Formula  System  Functional  Remark  Minimum Au–F interatomic distance in charge state +3 [Å]  Minimum Au–F interatomic distance in charge state +2 [Å]  Minimum Au–Ca interatomic distance in charge state -1 [Å]
α-CaF2  interstitial gold  DD-RSH-CAM  the guest may have taken a host atom's site  1.87  2.04  2.59